Crystal, Case, Theory, Remark, Shift on doping of the fourth-lowest level into which the conduction band edge splits (majority spin) [eV], Spectral weight of the fourth-lowest level into which the conduction band edge splits (majority spin) [%]
"F-doped 2H-WSe₂ (P63/mmc, 6.25% of Se sites substituted, 2.0×10²¹ cm⁻³)", "bulk layered crystal, periodic array of neutral dopants, at the undoped r2SCAN+rVV10 lattice, site symmetry m, no spin-orbit coupling", TASK on r2SCAN+rVV10 geometries, "not checked against measurements; another form is close in energy, and other methods may prefer it", 0.217, 19